Simulation summary

Zr3Zn2AlN [Fd-3m] by r2SCAN (remark: the magnetic order is undecided) => magnetic moment 0.06 μB/atom